Computed values

| Crystal | Symmetry | Functional | Remark | Energy of mixing from InSeO3F and TlSeO3F in the P21/m structure [meV/atom] |
|---|---|---|---|---|
| TlInSe2O6F2 | Pm | SevenNet-l3i5 (machine-learned potential) | doubtful: the cell and its end members may not have kept one structure | 8.017 |